First-principles data

Task: estimate the r2SCAN with HSE06 band edges result for interstitial Ag in α-AlF3 (R-3c) (remark: a lower state may be missing; the guest may have taken a host atom's site; a further charge may be stable).
Answer: lowest stable charge -1 e

Task: estimate the r2SCAN with HSE06 band edges result for a hydrogen atom occupying an arsenic lattice site in ordered AlSb₀.₁₂₅As₀.₈₇₅ (F4̄3m) (ordered alloy, 24g site, 4 Al neighbours at a mean 2.47 Å) (remark: a charge may not be stable).
Answer: lowest stable charge -1 e